Computed values

Calculations on the point defect W$_{\mathrm{i}}$ in YAG (Y$_3$Al$_5$O$_{12}$) [Ia$\bar{3}$d] (μ$_i$ = μ$_i$(pure element) for every species) with HSE (remark: a lower state may be missing; an unsure finite-size correction; a hybrid suits this metal reservoir poorly; not checked against measurements) yield a formation energy at the VBM for charge state +6 of -9.36 eV.